Computed values

Calculations on O(N) in PtRhSr2N (P4/mmm) (doped with 16.7% oxygen) with PBEsol yield a density of states within about 0.4 eV of the Fermi level of 0.366 states/eV per atom.
With HSE06, we obtain for Ag(Ir) in IrNbTa2 (P42/mmc) (1 in every 8 substituted) a density of states within about 0.4 eV of the Fermi level of 0.511 states/eV per atom.